First-principles data

compound & symmetry & case & functional & remark & result \\
\hline
non-crystalline SiO2 layer over a non-crystalline InGaZnO4 underlayer & - & O atom (bonded to 2 Ga at 1.84 Å and 1 In at 2.34 Å; 1.7 Å from the defect's centre; 3.9 Å into the amorphous InGaZnO4 from the interface) at a Ga vacancy with added H (charge -2; 2.9 Å into the amorphous InGaZnO4 from the interface) in a stack & r2SCAN ΔSCF on HSE06 geometries & atoms' shifts narrowly missed their lab check; one small model of the interface; includes a wider rearrangement of the stack & O 1s core-level shift relative to the same atom in the defect-free structure -1.21 eV \\
TiN(100) (clean surface) & - & O atom (bonded to C, and to Ti of the surface) of intact adsorbed HCOOH, coverage 0.86 × 10¹⁴ cm⁻² & PBEsol ΔSCF on r2SCAN+rVV10 geometries & not checked against measurements; at best metastable, as a reacted form is lower & O 1s binding energy plus the adsorbate-free surface's work function minus the 1s binding energy of O bonded to C in gaseous HCOOH -3.46 eV \\
monoclinic HfO2 & P21/c & interstitial Ag, charge +1, atom: O with 3 Hf at 2.12 to 2.19 Å and 1 Ag at 2.13 Å, 2.1 Å from the defect & HSE06 ΔSCF on r2SCAN geometries & such values missed their lab check & O 1s binding energy shift with respect to the corresponding site in the pristine bulk 0.38 eV; O 1s BE shift referenced to the mean over O sites in the pristine host 0.12 eV \\
clean amorphous InGaZnO4 & - & O atom (bonded to C and Si, and to Ga of the surface) of intact adsorbed Si(OEt)4, coverage 0.86 × 10¹⁴ cm⁻² & HSE06 ΔSCF on r2SCAN+rVV10 geometries & not checked against measurements; one small patch, and a learned potential made the glass; at best metastable, as a reacted form is lower & shift in oxygen 1s binding energy from that of oxygen bonded to carbon and silicon in tetraethoxysilane vapour 0.07 eV \\
alpha-quartz SiO2 & P3221 & interstitial Ag, charge +1, atom: O with 2 Si at 1.65 Å and 1 Ag at 2.23 Å, 2.2 Å from the defect & PBEsol ΔSCF on r2SCAN geometries & such values missed their lab check & O 1s XPS chemical shift relative to the defect-free host 1.33 eV \\
amorphous In-Ga-Zn oxide (In:Ga:Zn = 3:1:2) & - & O atom (neighbours In at 2.10 Å (which has 6 O), In at 2.14 Å (6 O), In at 2.18 Å (6 O); 3.24 Å from the defect) at interstitial H (charge -1; as H on metal; nearest metals In at 1.8 Å, Zn at 1.8 Å, In at 2.8 Å, Zn at 2.8 Å and Zn at 3.0 Å) & HSE06 ΔSCF on r2SCAN geometries & not checked against measurements; a learned potential made the glass; usually not the lowest form at this charge; includes a lasting rearrangement of the glass; without the cell's charged background, about 0.2 eV higher per unit of positive charge & O 1s XPS binding energy shift vs. the mean over O atoms in the defect-free film -0.77 eV \\
amorphous In-Ga-Zn oxide (In:Ga:Zn = 1:3:2) & - & O atom (neighbours Ga at 1.86 Å (which has 4 O), Ga at 1.88 Å (4 O), Ga at 1.88 Å (4 O); 2.98 Å from the defect) at an O vacancy holding one H (charge +1; as H on metal; the missing O was bonded to 1 In, 1 Ga and 1 Zn; nearest metals Zn at 1.8 Å, In at 2.2 Å, Ga at 2.7 Å, Zn at 3.3 Å and Zn at 3.7 Å) & r2SCAN ΔSCF & not checked against measurements; a learned potential made the glass; without the cell's charged background, about 0.2 eV higher per unit of positive charge & O 1s XPS binding energy shift vs. the mean over O atoms in the defect-free film 1.13 eV \\
amorphous Ga-Zn-O with Ga:Zn = 1:1 & - & O atom (of a hydroxyl; neighbours Ga at 1.90 Å (which has 3 O), Ga at 2.02 Å (5 O); H at 0.976 Å; 0.98 Å from the defect) at an O vacancy holding two H (charge +2; as one H on metal and a hydroxyl; the missing O was bonded to 2 Ga and 2 Zn; nearest metals Ga at 1.8 Å, Zn at 2.6 Å, Zn at 2.9 Å, Ga at 3.0 Å and Zn at 3.1 Å) & LAK ΔSCF on r2SCAN geometries & a learned potential made the glass; without the cell's charged background, about 0.2 eV higher per unit of positive charge & O 1s XPS binding energy shift vs. the mean over O atoms in the defect-free film 1.60 eV \\